Within r2SCAN, Sc15VRu8OsPt7 (R3m) is found to have an average volume per atom of 16.6 A^3/atom.
Ag₅Li₇O₂₀Sc₄Sn₄ (C2/m, monoclinic) was studied in r²SCAN+rVV10, where its average volume per atom equals 11.7 A^3/atom.